DFT results

A neutral Al-on-In antisite (Al_In) in ordered In0.5Al1.5O3 (space group R3) (40-atom supercell, elemental reference states) was studied in MS2 (remark: doubtful: it includes the strain energy of another functional's geometry), where its E_f equals -3.18 eV.
Within DFT-r2SCAN, a neutral H interstitial defect (H_i) in ZnTe (zinc telluride) (space group F-43m) (Te-rich case, periodic cell with 32 atoms) (remark: doubtful: it includes the strain energy of another functional's geometry) is found to have an E_f of 2.39 eV.
Within DFT (LDA), a neutral Al vacancy (V_Al) (next to 4 P) in ordered Ga0.75Al0.25P0.875As0.125 (space group P3m1) (48-atom supercell, elemental reference states) (remark: doubtful: it includes the strain energy of another functional's geometry) is found to have an E_f of 5.07 eV.
A neutral Li interstitial defect (Li_i) in ordered Ge0.7Si0.3 (space group Cm) (Ge-rich case, periodic cell with 30 atoms) was studied in DFT-PBEsol, where its E_f equals 0.23 eV.
Within DFT (LDA), a neutral O vacancy (V_O) (next to 4 Cu) in Ag3Cu5O4 (space group Cm) (24-atom supercell, elemental reference states) (remark: doubtful: it includes the strain energy of another functional's geometry) is found to have an E_f of 3.32 eV.
Within MACE-MPA-0 (machine-learned potential), a neutral Nb vacancy (V_Nb) (next to 2 C and 4 N) in Nb2WCN2 (space group Amm2) (30-atom supercell, elemental reference states) is found to have an E_f of 2.61 eV.
Within r2SCAN+rVV10, a neutral Li-on-Ga antisite (Li_Ga) in LiMg2Ga (space group Fm-3m) (32-atom supercell, elemental reference states) (remark: doubtful: it includes the strain energy of another functional's geometry) is found to have an E_f of 0.74 eV.
A neutral Pb vacancy in rock-salt PbSe (space group Fm-3m) (32-atom cell, Pb-rich) was studied in DFT-r2SCAN (remark: doubtful: it includes the strain energy of another functional's geometry), where its E_f equals 2.68 eV.
Within DFT-PBE, a neutral Ag vacancy (V_Ag) (2-fold site) in tetragonal silver(I,III) oxide (Ag-rich case, periodic cell with 32 atoms) (remark: doubtful: it includes the strain energy of another functional's geometry) is found to have an E_f of 0.85 eV.
Within SevenNet-0 (machine-learned potential), a neutral P vacancy (V_P) in ordered GaP0.25As0.75 (space group I-42m) (32-atom supercell, elemental reference states) (remark: doubtful) is found to have an E_f of 2.76 eV.
Within DFT-PBE, a neutral Ga-on-Sb antisite (Ga_Sb) (site 1 of 2) in ordered GaP0.5Sb0.5 (space group R3m) (32-atom supercell, elemental reference states) (remark: doubtful) is found to have an E_f of 0.47 eV.
Within DFT-PBEsol, a neutral Ga-on-Cu antisite in chalcopyrite CuGaSe2 (space group I-42d) (32-atom cell, from the pure elements) is found to have an E_f of 1.53 eV.
A neutral Ge self-interstitial (Ge_i) in ordered Ge0.125Si0.875 (space group P-4m2) (-3% biaxial (001) strain, 32-atom supercell, Si-rich conditions) was studied in DFT-PBE, where its E_f equals 3.36 eV.
A neutral Sn vacancy (V_Sn) (site 1 of 2) in CuInSn2P4 (space group I-4) (32-atom supercell, elemental reference states) was studied in DFT (LDA) (remark: doubtful: it includes the strain energy of another functional's geometry), where its E_f equals 3.70 eV.
Within DFT-PBEsol, a neutral Cl vacancy (V_Cl) in B1 table salt (Na-rich case, periodic cell with 32 atoms) is found to have an E_f of 0.76 eV.
A neutral vanadium-on-Zr antisite in C15 ZrV2 (space group Fd-3m) (V-rich case, periodic cell with 24 atoms) was studied in DFT-PBEsol, where its E_f equals 0.61 eV.
Within DFT-PBEsol, a neutral N vacancy (site 8 of 12) in In4YGaAl6N12 (space group P1) (24-atom cell, from the pure elements) is found to have an E_f of 4.63 eV.
Within DFT-r2SCAN, a neutral Au-on-Li antisite (Au_Li) in Li2AuCd (space group Fm-3m) (32-atom supercell, elemental reference states) is found to have an E_f of 0.19 eV.
Within vdW-DF-C09, a neutral B-on-Al antisite (B_Al) in AlBAsSb (space group R3m) (28-atom supercell, elemental reference states) (remark: doubtful: it includes the strain energy of another functional's geometry) is found to have an E_f of 1.34 eV.
Within PET-OMat-S (machine-learned potential), a neutral Ga self-interstitial (Ga_i) in InGaNAs (space group P3m1) (36-atom supercell, elemental reference states) is found to have an E_f of 2.04 eV.
Within TPSS, a neutral O vacancy (V_O) (site 3 of 4) in ordered HfSn0.25Ge0.25Si0.5O4 (space group P-4m2) (24-atom supercell, elemental reference states) (remark: doubtful: it includes the strain energy of another functional's geometry) is found to have an E_f of 3.20 eV.
A neutral Ti vacancy (V_Ti) in ordered Zr0.5Ti0.5Si2 (space group Amm2) (30-atom supercell, elemental reference states) was studied in DFT-PBE, where its E_f equals 2.79 eV.
Within MACE-MPA-0+D3(BJ) (machine-learned potential), a neutral S vacancy (site 1 of 4) in Cd5S4Se (space group R3m) (30-atom cell, from the pure elements) is found to have an E_f of 2.83 eV.
A neutral Sr vacancy (V_Sr) in ordered Ba0.5Sr0.5Si2 (space group I-4m2) (30-atom supercell, elemental reference states) was studied in DFT-PBE (remark: doubtful: it includes the strain energy of another functional's geometry), where its E_f equals 3.36 eV.
A neutral O interstitial in α-MoSi2 (space group I4/mmm) (27-atom cell, Si-rich) was studied in DFT-PBEsol, where its E_f equals 1.82 eV.
A neutral F vacancy (V_F) (site 4 of 5) in Sr3CaHF7 (space group Amm2) (24-atom supercell, elemental reference states) was studied in DFT-PBEsol, where its E_f equals 6.45 eV.
A neutral Si vacancy (V_Si) (site 1 of 4) in Si4CGe3 (space group R3m) (32-atom supercell, elemental reference states) was studied in DFT-PBEsol, where its E_f equals 1.75 eV.
A neutral Ni vacancy (V_Ni) in Ni2SbPS6 (space group P31m) (30-atom supercell, elemental reference states) was studied in optB88-vdW (remark: doubtful: it includes the strain energy of another functional's geometry), where its E_f equals 1.57 eV.
A neutral Ge-on-Si antisite (Ge_Si) (site 5 of 5) in ordered Ge0.5Si2.5N4 (space group Pm) (28-atom supercell, elemental reference states) was studied in DFT-PBE, where its E_f equals 2.67 eV.
Within WC, a neutral Ti-on-Sn antisite (Ti_Sn) in Ti4Mo2AlSn (space group R-3m) (32-atom supercell, elemental reference states) (remark: doubtful: it includes the strain energy of another functional's geometry) is found to have an E_f of 1.35 eV.
A neutral N vacancy (V_N) in zinc blende gallium(III) nitride (space group F-43m) (Ga-rich case, periodic cell with 32 atoms) was studied in DFT-r2SCAN, where its E_f equals 3.09 eV.
Within r2SCAN+D3(BJ), a neutral Se vacancy in HfSSe (space group P21/m) (24-atom cell, from the pure elements) is found to have an E_f of 3.94 eV.